First-principles data

InSe (No. 58); PBEsol+D3; theoretical bandgap: 0.2 eV; vs expt.: InSe (γ, R3m): band gap = 1.25 eV (single crystal, 298 K, PL peak energy, exfoliated multilayer flake about 20 nm thick, photoluminescence)